According to r2SCAN, Co2Ba2Ge2C (P-1) has an ε2^inter(3 eV) of 8.2 and an ε2^inter(5 eV) of 7.3. At the r²SCAN+rVV10 level, MgGa2Te4 (I-42m) shows an elastic stiffness C11 of 52.8 GPa, an elastic stiffness C12 of 38.4 GPa, an elastic stiffness C13 of 22.3 GPa, an elastic stiffness C33 of 42.3 GPa, an elastic stiffness C44 of 18.8 GPa and an elastic stiffness C66 of 34.1 GPa. According to r²SCAN+U, triple perovskite barium nickel niobate has a K0 of 150 GPa. At the r²SCAN+U level, Co3CdP8O24 (C2) shows an E_hull of 3 meV/atom and a density ρ of 3.46 g/cm3.